First-principles data

compound	space group	system	theory	remark	result	experiment
CuPt-ordered AlInP2	R3m	neutral antisite phosphorus on the indium sublattice, 28-atom cell, μi = μi(pure element)	revTPSS	doubtful: it includes the strain energy of another functional's geometry	formation enthalpy 1.6 eV	-
Sb2Te3	Immm	(010) surface, 9.4 Å film	PET-OMat-S (machine-learned potential)	-	E_surf 0.1 J m-2	-
WSiC2	P3m1	-	SCAN	-	DOS within ~0.4 eV of EF 0.367 states/eV per atom	-
InGa3AlAs5	Imm2	(010) surface, 8.1 Å film	HSEsol	-	theoretical minimum direct band gap 1.786 eV	-
NiPtFe2	Pmmm	(110) face, 6.4 Å thick layer	EAM (force field)	-	E_surf 2.1 J m-2	-
FeB-type TiSi	Pnma	(001) surface, 4.9 Å film	PET-MAD-S 1.6 (machine-learned potential)	-	E_surf 2.5 J m-2	-
Zn2MgTe3	Imm2	(100) face, 8.7 Å thick layer	DFT-LDA	-	electron affinity 3.7 eV	-
HZO	P-4m2	fluorine substitutional on oxygen (next to 2 Zr), with 12.5% fluorine	HSE06@PBE	-	theoretical widest gap in the density of states around EF 4.211 eV; theoretical HOMO-LUMO energy gap ΔEHL 1.000 eV; highest spin magnetic moment among all atomic sites 0.236 Bohr magnetons	-
Ca3SiN	Pm-3m	-	PET-OMat-S (machine-learned potential)	-	longitudinal wave velocity of the polycrystalline aggregate 6.668 km/s; shear sound speed (polycrystalline) 4.044 km/s; Debye characteristic temperature from elastic data 473.4 K	-
LuAP	R3c	-	GGA-PBEsol	-	static relative permittivity 16	LuAlO3 (hexagonal): static permittivity 10 (film, accumulation capacitance)
Ga5As2Sb3	R3m	(11-20) face, 8.4 Å thick layer	GGA-PBEsol	-	electron affinity 4.0 eV	-
VBiSe4	P-6m2	lead substitutional on bismuth, 1 out of 4	PBE+D3(BJ)	-	lattice constant a 3.487 Å; avg. dopant–NN distance (6 neighbors) 2.909 Å; relative change in mean atomic volume -0.442 %	-
face-centered cubic metallic lithium	-	(001) face, 12.9 Å thick layer	MEAM (force field)	-	E_surf 0.4 J m-2	-
BiRb3	P63/mmc	(0001) face, 17.4 Å thick layer	GGA-PBE	-	electron affinity 2.2 eV	-
MoTaC2	P-6m2	(11-20) face, 5.9 Å thick layer	r²SCAN	-	electron work function 4.2 eV	-
ZrHfBa2S6	P21/c	-	WC	doubtful: it includes the strain energy of another functional's geometry	energy of mixing ΔE_mix (reference states: BaZrS3 and BaHfS3, both in space group Pnma) -0.413 meV/atom	-